DFT results

| crystal | system | method | remark | result |
|---|---|---|---|---|
| reaction HI* → H* + I* on Si-terminated PtSi(011) (axes b < a < c) precovered with 6.3 I per nm² | periodic surface cell of 1.58 square nanometres | RPBE//rev-vdW-DF2 | not checked against measurements; the surface itself rearranges | surface reaction energy ΔE, each adsorbate in its own cell 0.83 eV |
| amorphous-phase Si2N2O | reaction Si-O + CH3OH → Si-OCH3 + H-O of one molecule with one Si-O bond, a single 1.63 Å bond, picked for its low TS energy, between the attacked Si (bound to 3 O, 1 N) and the leaving O (bound to 2 Si, bond angle 122°) | r²SCAN+rVV10 | this method missed its lab check on reaction energies; a learned potential made the glass; the attacked bond doesn't fully break | energy of the product minus that of the free molecule plus the empty glass -0.56 eV |
| amorphous As2Se3 | reaction As-As + HF → As-F + H-As of one molecule with one As-As bond, at one 2.57 Å bond picked for a low transition state, with the attacked As bonded to 2 Se and 1 As, and the leaving As to 2 Se and 1 As at angles of 93° and 104° to the bond | PBE0-D3(BJ) on r²SCAN+rVV10 geometries | the same calculation in r2SCAN+rVV10 missed its lab check on reaction energies; a learned potential made the glass | energy of the product minus that of the free molecule plus the empty glass 0.18 eV |
| CF4* → CF3* + F* on Rh(100) | - | optB88-vdW//rev-vdW-DF2 | not checked against measurements | surface reaction energy ΔE, each adsorbate in its own cell -0.52 eV |
| cleavage of hydrogen from surface-bound AlHF, with AlF and H both staying adsorbed, on Ni2Al3(10-11) terminated by aluminum | - | RPBE//rev-vdW-DF2 | this method puts whole depositions too far uphill | surface reaction energy ΔE, each adsorbate in its own cell -0.28 eV |
| the reaction cyclo[C(CH)CCCHCH(O)]* → cyclo[C(CH)CCCCH(O)]* + H* on Ir(100) | - | r²SCAN+rVV10//rev-vdW-DF2 | not checked against measurements | surface reaction energy ΔE, each adsorbate in its own cell 0.29 eV |
| Al(N(CH3)2)3(ads) + CuCl(ads) → Al(N(CH3)2)3Cl(ads) + Cu(ads) on θ-CuAl2(101) with mixed Al/Cu termination | - | r²SCAN+rVV10//rev-vdW-DF2 | this method puts whole depositions too far uphill; the surface itself rearranges | surface reaction energy ΔE, each adsorbate in its own cell -0.08 eV |
| reaction Ta((CH3)3CN)(N(CH3)2)(NH)* + H* → Ta((CH3)3CN)(NH)* + HN(CH3)2* on N-terminated ε-TaN(10-11) | - | RPBE//rev-vdW-DF2 | this method puts whole depositions too far uphill | surface reaction energy ΔE, each adsorbate in its own cell 1.18 eV |
| the reaction SiCl2SiCl3* → SiCl3* + SiCl2* on Ni/Si-terminated NiSi(010) (axes b < a < c) | - | optB88-vdW//rev-vdW-DF2 | not checked against measurements | surface reaction energy ΔE, each adsorbate in its own cell -0.86 eV |
| dissociation SiHCl3* → SiHCl2* + Cl* on the mixed Ru/Si-terminated RuSi(110) surface (CsCl structure) precovered with 2.1 tmm per nm² | 0.97 nm² cell, tmm: trimethylenemethane | r²SCAN+rVV10//rev-vdW-DF2 | not checked against measurements; it may split as it lands | surface reaction energy ΔE, each adsorbate in its own cell -1.30 eV |
| the reaction ZrI3* → ZrI2* + I* on Al-terminated D023-ZrAl3(110) | - | r²SCAN+rVV10//rev-vdW-DF2 | this method puts whole depositions too far uphill | surface reaction energy ΔE, each adsorbate in its own cell -0.35 eV |
| the reaction Ru(C6H6)* → Ru* + C6H6* on Al/Ru-terminated RuAl(110) | - | RPBE//rev-vdW-DF2 | this method puts whole depositions too far uphill | surface reaction energy ΔE, each adsorbate in its own cell 1.08 eV |